Simulation summary

gaseous MgPhCl, name: chloro(phenyl)magnesium; ωB97X-D3(BJ); Hirshfeld atomic charge of Mg: 0.68 e; net Hirshfeld charge of the phenyl ligand: -0.30 e; Hirshfeld atomic charge of Cl: -0.38 e